Simulation summary

According to HSE06 ΔSCF on r2SCAN+rVV10 geometries, a C atom (bonded to 2 H, C and Ru) of gaseous dicarbonyl(cyclopentadienyl)(ethyl)ruthenium (RuCpEt(CO)2) (isolated gas-phase molecule) (remark: its lab check passed, but lacked some of these elements) has a C 1s XPS binding energy on the vacuum scale with single-line experimental calibration of 289.42 eV and a ΔEB(C 1s) relative to C bound to 4 H in CH4(g) of -1.42 eV.

At the harmonic transition-state theory on rev-vdW-DF2 level, RhCl(CO)2* + AlH3* -> AlH3Cl* + Rh(CO)2* on Al/Rh-terminated RhAl (110) (remark: this method missed its lab check on barriers; further bonds break past the saddle) shows a log₁₀(k1/s⁻¹), forward step, per site with θ = 1 for each adsorbed reactant, T = 200 °C of 4.6, a log₁₀(k1/s⁻¹), forward step, per site with θ = 1 for each adsorbed reactant, T = 300 °C of 6.0, a log₁₀(k1/s⁻¹), forward step, per site with θ = 1 for each adsorbed reactant, T = 400 °C of 7.0 and a log10 of the backward rate constant in site⁻¹ s⁻¹ at 300 °C and unit coverages of -2.0.

According to rev-vdW-DF2, the reaction Co(tmeda)Cl2* → Co(CH3N(CH2)CH2CH2N(CH3)CH3)Cl2* + H* on Si-terminated CoSi2(111) (tmeda: tetramethylethylenediamine) has a C–H distance in the transition state, breaking bond of 1.64 Å, an absolute value of the transition-state imaginary frequency, frozen slab of 590 cm^-1, a Bader charge on the adsorbate in the transition state (net) of -0.61 e and a zero-point energy correction to the forward activation energy of -0.17 eV.

At the transition-state theory on ωB97M-V//r2SCAN+rVV10 level, the reaction O-H* + SiH3Me → O-SiH2Me* + H2 (SiH3Me = methylsilane) on SiOCH, modeled as methylated amorphous SiO2 with 2.8 Si-CH3 and 1.4 OH per nm² (at a gas pressure of 10 Pa, in a 1.45 nm² simulation cell) (remark: r2SCAN+rVV10 missed its lab check on sticking probabilities; one patch of a glass that a learned potential made; the slab may have a lower form) shows an Arrhenius activation energy Ea with the adsorbed state as initial state, T = 250 °C of 1.63 eV, a decadic logarithm of the rate coefficient in s⁻¹ for reaction out of the adsorbed state at 250 °C of -4.4, a log10(k_rev/s⁻¹) at 250 °C of -14.2 and a log10 of the reactive uptake coefficient at 250 °C of -16.2.